Computed values

N vacancy with added O near the Si3N4/Si(001) interface, distance from interface 1 into the amorphous Si3N4: 0.3 Å by DFT-r2SCAN (remark: one site in one model; the carrier is trapped on other atoms nearby; the defect moves or rebonds away from this site; includes a wider rearrangement of the stack; not checked against measurements) → binding energy (positive if bound) relative to a free O atom (charge 0 before and after) 9.23 eV